First-principles data

When the reaction CoCp(CO)2* → Co(CO)2* + (Cp)* on Si-terminated CoSi2(111) precovered with 6.1 Co per nm² (1.49 nm² cell) is calculated with harmonic transition-state theory on rev-vdW-DF2 (remark: this method missed its lab check on clean surfaces' barriers; an adsorbed state may be short-lived; it may split as it lands; may be too fast, as any rise to the separated fragments isn't counted; DFT didn't follow the whole path), the base-10 logarithm of the forward reaction rate constant in s⁻¹ at 200 °C is 4.0, the base-10 logarithm of the forward reaction rate constant in s⁻¹ at 300 °C is 5.7 and the base-10 logarithm of the forward reaction rate constant in s⁻¹ at 400 °C is 7.0.
When Si-N bond breaking by acid hydrolysis (H$_3$O⁺ in water, Si3N4 cluster model Si(NH$_2$)$_3$-NH$_2$) (1 further explicit water, etchant at 1 mol/L, associative path) is calculated with ωB97M-V/SMD//B3LYP-D4 (remark: this method missed its lab check; with so few waters the barrier may be far off; ωB97M-V's Si-N barriers are far below those from measured etch rates), the gas-phase ΔE$_{el}$ part of the activation Gibbs energy at 25 °C is 21.0 kJ mol⁻¹, the continuum solvation term of the activation Gibbs energy ΔG‡ at 25 °C is 30.5 kJ mol⁻¹, the ZPE contribution to ΔG‡ at 25 °C is -12.6 kJ mol⁻¹, the ΔH$_{therm}$ contribution to ΔG‡(25 °C) is 3.5 kJ mol⁻¹ and the entropy correction (-TΔS) to the Gibbs activation energy at 25 °C is -9.8 kJ mol⁻¹.
We ran transition-state theory with Eckart tunneling on PW6B95-D3(BJ)//ωB97X-D3(BJ) on the gas-phase silylation reaction Mo(CH$_2$CHCH$_2$)$_4$ + Si$_2$H$_6$ → Mo(CH$_2$CHCH$_2$)$_3$(SiH$_3$) + SiH$_3$CH$_2$CHCH$_2$ (remark: not checked against measurements; part of the path wasn't followed, so the barrier may be higher) and found that its log₁₀ of the rate coefficient in cm³ molecule⁻¹ s⁻¹ at 100 °C in the high-pressure limit is -38.8, its log₁₀ of the rate coefficient in cm³ molecule⁻¹ s⁻¹ at 200 °C in the high-pressure limit is -33.7, its log₁₀ of the rate coefficient in cm³ molecule⁻¹ s⁻¹ at 300 °C in the high-pressure limit is -30.4 and its log₁₀ of the rate coefficient in cm³ molecule⁻¹ s⁻¹ at 400 °C in the high-pressure limit is -28.1.
When an O atom (bonded to 1 In and 3 Zn; 2.69 Å from the defect) at interstitial H (charge -1; as H on metal; nearest metals In at 1.9 Å, In at 2.1 Å, Zn at 2.7 Å, Zn at 2.9 Å and In at 3.1 Å) in a-InGaZnO (In:Ga:Zn = 5:1:6) is calculated with HSE06 on r2SCAN geometries (remark: such values missed their lab check; a learned potential made the glass; usually not the lowest form at this charge), the ¹⁷O C_Q is 1.77 MHz.
We ran DD-PBE0 on HSE06 geometries on Ru on Ga's site in wurtzite GaN (P63mc) (charge +2, spin 1/2, about Cs symmetry, nucleus: Ga with 4 N at 1.93 to 2.03 Å, 3.26 Å from the atom with the most spin) and found that its e²qQ/h for ⁶⁹Ga is 28.9 MHz and its Voronoi atomic spin population ρ is 0.008 electrons.
We ran hybrid DFT (HSE06) on a Ga dangling bond (backed by three N) with added OH near the interface of SiO2 on the polar faces of Al0.25Ga0.75N (0.5 Å into the Al0.25Ga0.75N from interface 1, the metal face, (0001), of Al0.25Ga0.75N against SiO2) (remark: one site in one model; the passivant also bonds to other atoms) and found that its net spin moment of the cell at charge 0 is 0.00 μB.
When a complex of substitutional aluminum on the boron site and substitutional silicon on the boron site in hexagonal boron nitride (using measured cell parameters, net charge -1) is calculated with DFT (r2SCAN), the QTAIM charge of a single N atom 3.8 Å away from the defect centre is -2.20 e and the QTAIM charge of a single N atom 4.0 Å away from the defect centre is -2.20 e.
When a complex of substitutional antimony on the germanium site and a vacancy on the germanium sublattice in rutile germanium dioxide (charge -2, spin 1/2, about C1 symmetry, nucleus: Sb with 6 O at 1.86 to 2.04 Å, part of the defect, 4.44 Å from the atom with the most spin) is calculated with hybrid DFT (HSE06) (remark: the sign means little, as η is near 1), the ¹²¹Sb nuclear quadrupole coupling constant is -160 MHz and the asymmetry of the EFG tensor is 0.97.
When a surface O atom (bonded to H and Hf, and to Ti of the adsorbate; accepting an H bond from O; 1.7 Å below the adsorbate-free surface's top heavy atom) beside the adsorbed product of the step O-H* + Ti(OiPr)4 → O-Ti(OiPr)3* + iPrOH on a-HfO$_2$ functionalized with OH at 6.7 groups/nm² (surface coverage 0.84 nm⁻²) is calculated with r2SCAN on r2SCAN+rVV10 geometries (remark: one small patch, and a learned potential made the glass; the product may have lower forms), the Bader charge on O in the ground state is -1.36 e and the atoms-in-molecules (AIM) charge on O with the core vacancy present and its charge counted is -0.86 e.
When substitutional boron on the gallium site in corundum-type gallium oxide (+4 charge state, B relaxed off-center, excluding scattering by free carriers, orientationally averaged) is calculated with HSE06 (partly with r2SCAN force constants) + T-matrix and Boltzmann transport (remark: the same calculation in r2SCAN missed its lab check on dopants that give free carriers; the defect's scattering is probably a little low; rough, as an atom is too loosely held to be harmonic), the threshold defect concentration (10% decrease in lattice thermal conductivity κ$_{lat}$, 300 K) is 9.9e+18 cm^-3 and the threshold defect concentration (50% decrease in lattice thermal conductivity κ$_{lat}$, 300 K) is 1.5e+20 cm^-3.
When Zr on Zn's site in MgZnSe2 (P-4m2) (an ordered alloy) is calculated with hybrid DFT (HSE06), the most positive thermodynamically stable charge state is 2 e and the lowest stable defect charge state is 0.00 e.
We ran DD-PBE0 on HSE06 geometries on Hf on Al's site next to a vacancy of N in wurtzite AlN (P63mc) (charge +1, spin 1/2, about Cs symmetry, nucleus: Al with 3 N at 1.86 to 1.89 Å, 2.98 Å from the atom with the most spin) and found that its quadrupole coupling constant C$_Q$(²⁷Al) is 14.4 MHz and its Voronoi atomic spin population ρ is 0.036 electrons.
When a complex of substitutional boron on the silicon site and substitutional beryllium on the silicon site in 4H-silicon carbide (polytype 4H, defect charge -1, Si position with 4-fold C coordination at 1.89-1.90 Å) is calculated with DFT (r2SCAN), the QTAIM charge of a single Si atom 4.4 Å away from the defect centre is 2.72 e.
We ran DFT (r2SCAN) on a selenium-on-zinc antisite in cubic zinc selenide (charge state 0) and found that its QTAIM charge of a single Se atom 0.0 Å away from the defect centre is 0.11 e, its mean QTAIM charge q(Se) of 3 atoms 2.6 Å from the centre of the defect is -0.60 e, its QTAIM charge of a single Se atom 3.3 Å away from the defect centre is -0.77 e, its mean QTAIM charge q(Zn) of 3 atoms 3.5 Å from the centre of the defect is 0.81 e, its mean QTAIM charge q(Se) of 3 atoms 4.0 Å from the centre of the defect is -0.80 e and its mean QTAIM charge q(Zn) of 5 atoms 4.2 Å from the centre of the defect is 0.80 e.
When Ca on Al's site next to Ca on Al's site in alpha-Al2O3 (R-3c) (charge -1, spin 1/2, about C1 symmetry) is calculated with hybrid DFT (HSE06), the net spin magnetization summed over all Al sites is -0.01 electrons, the net spin magnetization summed over all Ca sites is 0.01 electrons and the net spin magnetization summed over all O sites is 1.00 electrons.
We ran DFT (r2SCAN) on a Ga atom (with a share of the trapped electrons; neighbours O at 1.85, 1.95 and 1.95 Å; nearest metal Ga at 2.46 Å; 6.24 Å from the defect) at interstitial H (charge -1; as a hydroxyl; nearest metals In at 2.7 Å, In at 2.9 Å, Ga at 3.1 Å, Ga at 3.2 Å and In at 3.2 Å) in a-InGaZnO (In:Ga:Zn = 1:2:1) (remark: such values missed their lab check; a learned potential made the glass; metals trap two of the electrons, and in HSE06 such forms are almost never as stable as charge +1; includes a lasting rearrangement of the glass) and found that its C_Q (e²qQ/h) of ⁷¹Ga is -24.8 MHz and its asymmetry η$_Q$ of the quadrupole coupling tensor is 0.78.
We ran DFT (LDA) on rock-salt MgO with 4 Y for Mg and 2 Mg vacancies in 16 formula units (lowest arrangement found, stress-free, space group C2, pseudocubic axes a ≤ b ≤ c) (remark: the same calculation in PBEsol on the r2SCAN+rVV10 structure missed its lab check) and found that its optical dielectric constant along the a axis is 3.56, its ε$_∞$ (E ∥ b) is 3.60 and its clamped-ion dielectric constant in the c direction is 3.60.
When a Si dangling bond bonded to two Si atoms and one Ge atom near the SiO$_2$/strained Si$_{0.5}$Ge$_{0.5}$(001) interface, Si$_{0.5}$Ge$_{0.5}$ at the in-plane lattice constant of Si (0.8 Å into the Si0.5Ge0.5 from interface 2, total charge 0, reaction: Si-H + HF → Si-F + H2) is calculated with DFT (r2SCAN) (remark: one path at one site in one model; the reactants have a lower arrangement; not checked against measurements), the initial-state energy relative to the isolated neutral passivated site and gas-phase HF is -0.03 eV.
When cleavage through a sheet of S on Mo sites in the (100) plane of Mo (Im-3m) (2.52 S per nm² or 1 per 4 primitive cells of the plane, neutral cell, cut between atomic planes 1.58 Å apart, with S on the relaxed surface after cleaving) is calculated with DFT (r2SCAN) (remark: r2SCAN probably overstates the clean faces' magnetism), the WF (of the face with S) is 3.41 eV.
We ran rev-vdW-DF2 on the reaction Ir(CH2CHCH2)3* → Ir(CH2CHCH2)2(CH2CHCH)* + H* on Ir(111) precovered with 3.1 CH2CHCH2 per nm² (1.61 nm² cell) (remark: the barrier may be far too high, as the path may not begin at the reactant's lowest pose) and found that its C-H bond length in the transition state (breaking bond) is 1.53 Å, its transition-state imaginary-mode wavenumber with immobile slab atoms, sign dropped is 687 1/cm, its total net Bader charge of the adsorbed species in the TS geometry is -0.24 e and its ZPVE correction to the forward barrier height is -0.11 eV.
When the gas-phase ligand-exchange reaction Ti(CH$_3$)F$_3$ + Al(CH$_3$)$_3$ → Ti(CH$_3$)$_2$F$_2$ + Al(CH$_3$)$_2$F is calculated with PW6B95-D3(BJ)//ωB97X-D3(BJ) (remark: not checked against measurements), the heat of reaction ΔH at 298 K is 4.8 kJ mol⁻¹.
We ran r2SCAN+rVV10//rev-vdW-DF2 on the reaction Si2H6* → SiH3SiH2* + H* on Si-terminated C54-TiSi2(111) precovered with 5.9 I per nm² (1.36 nm² cell) (remark: the same calculation in rev-vdW-DF2 missed its lab check on clean surfaces' barriers; the layer has a lower arrangement that the search missed; the surface itself rearranges; the layer rearranges into a higher form than its reference, and a lower one may exist) and found that its transition-state energy relative to the adsorbed reactant is 0.64 eV.
We ran hybrid DFT (HSE06) on Zn on Ga's site next to interstitial H in zinc-blende GaP (F-43m) (in its lowest form at each charge) (remark: the pair may not be bound; not checked against measurements) and found that its defect level E(0/-2) − E$_v$, hydrostatic strain with ΔV/V₀ = -1.5% is 1.952 eV, its defect level E(0/-2) − E$_v$, hydrostatic strain with ΔV/V₀ = +1.5% is 2.002 eV, its (0/-2) transition level above the valence band maximum under +2% biaxial (001) in-plane strain, for the lowest-energy orientation is 1.882 eV, its thermodynamic transition level (0/-2) relative to the valence band maximum, uniaxial stress along [110] giving -1% strain, energetically preferred orientation is 1.908 eV and its thermodynamic transition level (0/-2) relative to the valence band maximum, uniaxial stress along [110] giving +1% strain, energetically preferred orientation is 1.957 eV.
When an N atom (bonded to H and 2 C) of intact adsorbed imidazole on hydroxylated anatase TiO$_2$(001) surface (4.7 terminal OH/nm²) (surface coverage 0.78 nm⁻²) is calculated with r2SCAN on r2SCAN+rVV10 geometries (remark: the real surface's full reconstruction is left out), the Bader charge on N in the ground state is -1.34 e, the atoms-in-molecules (AIM) charge on N with the core vacancy present and its charge counted is -1.23 e and the adsorbate Bader electron gain in the core-hole state (overstates charge transfer) is 0.13.
When a complex of substitutional fluorine on the oxygen site and substitutional phosphorus on the silicon site in zircon-type ZrSiO$_4$ (charge +1, spin 1/2, about Cs symmetry, nucleus: P with 3 O at 1.54 Å, part of the defect and with the most spin) is calculated with DD-PBE0 on HSE06 geometries (remark: this charge is never the stable one), the Voronoi atomic spin population ρ is 0.500 electrons.
When heavily doped ZnTe (F-43m) with 3.12% substitution of Te by Sb ([Sb] = 5.6×10²⁰ cm⁻³) (neutral dopant repeated periodically, cell clamped at the dopant-free r2SCAN+rVV10 lattice, SO coupling ignored) is calculated with DFT (r2SCAN) (remark: the same calculation in HSE06 missed its lab check), the optical band gap widening of the undoped host with the same number of holes in the rigid-band model is 0.290 eV, the optical hole mass with E$_F$ shifted rigidly in the undoped host bands to give the same hole count is 0.522 mₑ and the unscreened plasma frequency ħω_p (rigid-band model of the undoped host, same hole density) is 1.21 eV.
We ran HSE06 on r2SCAN geometries on an O atom (bonded to 2 In and 2 Zn; 3.39 Å from the defect) at an O vacancy with one H 2.5 Å away (charge -1; as H on metal; the missing O was bonded to 3 In and 1 Zn; the metals nearest to the vacant site are In at 1.6 Å, In at 1.8 Å, Zn at 2.7 Å, In at 2.7 Å and In at 3.3 Å) in a-InGaZnO (In:Ga:Zn = 5:1:3) (remark: such values missed their lab check; a learned potential made the glass; metals trap two of the electrons, and in HSE06 such forms are almost never as stable as charge +1) and found that its ¹⁷O C_Q is -1.95 MHz.
We ran r2SCAN ΔSCF on r2SCAN+rVV10 geometries on a B atom (bonded to 3 F, and to N of the surface) of intact adsorbed BF3 on Si(100)-(2×1) with every dimer capped by one NH$_2$ and one H, the NH$_2$ groups aligned on one side of the row (surface coverage 0.85 nm⁻²) (remark: not checked against measurements) and found that its B 1s CLS relative to B coordinated to 3 F in an isolated BF$_3$ molecule is -4.81 eV, its initial-state term of ΔE$_B$(B 1s) relative to B attached to 3 F in BF$_3$ gas is -1.86 eV and its B 1s final-state shift (screening part only) vs. B bonded to 3 F in BF$_3$(g) is -2.95 eV.
When gaseous W(NtBu)(NMe2) (name: (tert-butylimido)(dimethylamido)tungsten) is calculated with G0W0@ωB97X-D3(BJ)//ωB97X-D3(BJ) (remark: not checked against measurements; a ground state's spin is unsure), the E$_B$ of occupied level 13 (numbered from the HOMO, degenerate levels grouped) is 12.6 eV, the E$_B$ of occupied level 14 (numbered from the HOMO, degenerate levels grouped) is 12.8 eV, the E$_B$ of occupied level 15 (numbered from the HOMO, degenerate levels grouped) is 13.4 eV, the E$_B$ of occupied level 16 (numbered from the HOMO, degenerate levels grouped) is 13.7 eV, the E$_B$ of occupied level 17 (numbered from the HOMO, degenerate levels grouped) is 14.1 eV and the E$_B$ of occupied level 18 (numbered from the HOMO, degenerate levels grouped) is 14.9 eV.
We ran ωB97M-V/SMD//B3LYP-D4 with no outer waters on the aqueous equilibrium [Ce(H2O)8]³⁺ + CHO2⁻ ⇌ [Ce(CHO2)(H2O)7]²⁺ + H2O (ligand, in any protonation state: formate) (remark: this method missed its lab check; the method's mean absolute error on like measurements is 9.3 log units) and found that its log10 of the association constant at 25 °C is 5.9 and its ΔG° of reaction at 25 °C is -33.5 kJ mol⁻¹.
We ran LAK on r2SCAN geometries on an O atom (neighbours Ga at 1.98 Å (which has 4 O), In at 2.05 Å (4 O), In at 2.06 Å (5 O), Zn at 2.11 Å (4 O); 1.87 Å from the defect) at an O vacancy (charge +2; the missing O was bonded to 3 In and 1 Zn; nearest metals Zn at 2.1 Å, In at 2.3 Å, In at 2.4 Å, In at 2.6 Å and Ga at 3.8 Å) in a-InGaZnO (In:Ga:Zn = 3:1:1) (remark: such values missed their lab check; a learned potential made the glass) and found that its ¹⁷O C_Q is -2.01 MHz and its asymmetry η$_Q$ of the quadrupole coupling tensor is 0.46.
We ran r2SCAN with a full core hole on an O atom (neighbours Ga at 1.88 Å (which has 5 O), Ga at 1.89 Å (5 O), Ga at 1.98 Å (4 O); 2.93 Å from the defect) at an O vacancy (charge 0; the missing O was bonded to 3 Ga; nearest metals Ga at 1.4 Å, Ga at 1.7 Å, Ga at 2.8 Å, Ga at 3.1 Å and Ga at 3.3 Å) in amorphous In-Ga-O with In:Ga = 1:5 (remark: such values missed their lab check; a learned potential made the glass; includes a lasting rearrangement of the glass) and found that its O K-edge XAS onset shift vs. the same atom in the defect-free structure is -0.77 eV and its O K-edge absorption centroid shift relative to the same atom without the defect is 0.10 eV.